Simulation summary

[optB88-vdW//rev-vdW-DF2] SiHCl2 adsorbed on the Si-terminated (10-12) face of TaSi2 after preadsorption of 3.9 N(CH3)2 species per nm², surface cell area 1.53 nm² (remark: the same calculation in rev-vdW-DF2 missed its lab check on clean surfaces; the layer rearranges into a higher form than its reference, and a lower one may exist; an adsorbed state may be short-lived): change in adsorption energy from the clean surface (positive if weaker) = 0.67 eV